DFT results

| Formula | Space group | Functional | tin-119 chemical isomer shift [mm/s] |
|---|---|---|---|
| Eu2SnF6 | I4/mmm | r2SCAN+rVV10, calibrated | 4.61 |